Simulation summary

compound  space group  experiment  theory  result
Ba4CoS5  P21/m  -  r2SCAN  density 4.37 g/cm^3; E_compound − E_competing phases 26 meV atom⁻¹; cohesion energy 4.78 eV atom⁻¹
NbAsO3  P2_1  -  r2SCAN+rVV10  density 4.96 g/cm^3; E_compound − E_competing phases 121 meV atom⁻¹; cohesion energy 5.82 eV atom⁻¹; DOS at E_F 0.02 per eV per atom
BiGaO3  Pcca  -  r2SCAN+rVV10  density 7.93 g/cm^3; cohesion energy 4.57 eV atom⁻¹
Mg3B2N4  P4_2/n  -  r2SCAN  density 2.00 g/cm^3; E_compound − E_competing phases 109 meV atom⁻¹; cohesion energy 5.09 eV atom⁻¹
SrAg2SnO4  P-1  -  r2SCAN  density 7.02 g/cm^3; E_compound − E_competing phases 43 meV atom⁻¹; cohesion energy 4.33 eV atom⁻¹
Nb2FeB2  P4/mbm  -  r2SCAN  density 7.65 g/cm^3; E_compound − E_competing phases 19 meV atom⁻¹; cohesion energy 6.64 eV atom⁻¹; DOS at E_F 0.32 per eV per atom
NaMo4O12  I-42m  -  r2SCAN+U  density 4.57 g/cm^3; E_compound − E_competing phases 18 meV atom⁻¹; DOS at E_F 0.07 per eV per atom
W4Zn3  P321  -  r2SCAN  density 14.39 g/cm^3; E_compound − E_competing phases 33 meV atom⁻¹; cohesion energy 5.15 eV atom⁻¹; DOS at E_F 0.27 per eV per atom
B20 CrGe  P213  -  PBEsol  density 7.97 g/cm^3; E_compound − E_competing phases 65 meV atom⁻¹; DOS at E_F 0.97 per eV per atom
PdCu2Bi  C2/m  -  r2SCAN+rVV10  density 11.05 g/cm^3; E_compound − E_competing phases 48 meV atom⁻¹; cohesion energy 3.92 eV atom⁻¹; DOS at E_F 0.34 per eV per atom
Ta2WC2  P4/nmm  -  r2SCAN  density 15.53 g/cm^3; E_compound − E_competing phases -15 meV atom⁻¹; cohesion energy 8.39 eV atom⁻¹; DOS at E_F 0.22 per eV per atom
V3BO  Cmcm  -  PBEsol  density 6.14 g/cm^3; E_compound − E_competing phases 72 meV atom⁻¹; DOS at E_F 0.62 per eV per atom
In2Al  P-1  -  r2SCAN  density 6.14 g/cm^3; cohesion energy 2.78 eV atom⁻¹; DOS at E_F 0.39 per eV per atom
Cr2Mo4O9  P-3  -  r2SCAN+U  density 6.25 g/cm^3; E_compound − E_competing phases 6 meV atom⁻¹
Sr2Pb2HoCu3O8  P4/mmm  -  r2SCAN  density 7.85 g/cm^3; E_compound − E_competing phases 15 meV atom⁻¹
Ta7B2  Pmmn  -  r2SCAN  density 15.79 g/cm^3; E_compound − E_competing phases 21 meV atom⁻¹; cohesion energy 7.96 eV atom⁻¹; DOS at E_F 0.71 per eV per atom
CrRuAl3  P4mm  -  r2SCAN  density 5.59 g/cm^3; cohesion energy 4.53 eV atom⁻¹; DOS at E_F 0.27 per eV per atom
YRhWO6  P21/c  -  r2SCAN  density 7.03 g/cm^3; E_compound − E_competing phases 49 meV atom⁻¹; cohesion energy 6.22 eV atom⁻¹
CaTiAs2  R-3m  -  r2SCAN  density 4.66 g/cm^3; cohesion energy 4.31 eV atom⁻¹; DOS at E_F 0.202 per eV per atom
Ti5Mn2Pd3  R-3m  -  r2SCAN  density 7.27 g/cm^3; E_compound − E_competing phases 115 meV atom⁻¹; cohesion energy 4.53 eV atom⁻¹; DOS at E_F 1.06 per eV per atom
FeCN3H6S2  P-1  -  r2SCAN+rVV10  density 1.96 g/cm^3; E_compound − E_competing phases 7 meV atom⁻¹; cohesion energy 4.00 eV atom⁻¹
FeNiB  P4/nbm  -  r2SCAN  density 7.85 g/cm^3; E_compound − E_competing phases 32 meV atom⁻¹; cohesion energy 5.40 eV atom⁻¹; DOS at E_F 0.47 per eV per atom
carbon  Fd-3m  density 3.51 g/cm³ (diamond, type IIa), cohesive energy 713 kJ/mol (diamond, enthalpy of atomization)  r2SCAN  density 3.54 g/cm^3; cohesion energy 7.50 eV atom⁻¹
CuIn2Ge2N5  P1  -  r2SCAN  density 6.60 g/cm^3; E_compound − E_competing phases 66 meV atom⁻¹; cohesion energy 4.09 eV atom⁻¹; DOS at E_F 0.05 per eV per atom